When NbTiRaNaO6 in F-43m is calculated with r²SCAN, the field gradient Vzz (Na) is 0.00 ×10²¹ V/m², the field gradient Vzz (Ra) is 0.00 ×10²¹ V/m², the field gradient Vzz (Ti) is 0.00 ×10²¹ V/m², the field gradient Vzz (Nb) is 0.00 ×10²¹ V/m², the field gradient Vzz (O) is 2.38 ×10²¹ V/m² and the field gradient's asymmetry (O) is 0.03.